DFT results

ZrNiCuAl in F-43m, +1.5% biaxial strain in the (001) plane, other dimensions held
functional: r2SCAN
density of states within about 0.2 eV of the Fermi energy: 0.436 states/eV per atom
mean Fermi velocity ⟨vF⟩: 3.819 10⁵ m/s
strain energy: 6.465 meV per atom
average in-plane stress (tensile positive): 4.628 GPa